DFT results

When V_{Ni}[0] (site 3 of 3) in Co3 Ni5 (space group P2/m) (32 atoms per supercell) is calculated with HSE06 (remark: doubtful: the cells may be in different spin or electronic states, so their differences needn't come from the stated change), the average DOS within approximately ±0.4 eV of the Fermi level is 0.299 states/eV per atom, the spin polarization P close to the Fermi level is -33.29 %, the total spin moment per cell is 38.97 μ_B and the largest single-site spin moment (m_max) is 2.202 μ_B.